Formula  Symmetry  Method  Thermal expansion along c at 300 K by a learned potential [10⁻⁶/K]
Sr7PtSn8O24  P4mm  a learned potential, quasi-harmonic to first order, on a structure that the potential relaxed and DFT didn't  6.4
MgSc6C2O6  Fm-3m  a learned potential, quasi-harmonic to first order, on a structure that the potential relaxed and DFT didn't  9.1
Lu2BiO2  I4/mmm  a learned potential, quasi-harmonic to first order, on a structure that the potential relaxed and DFT didn't  11.9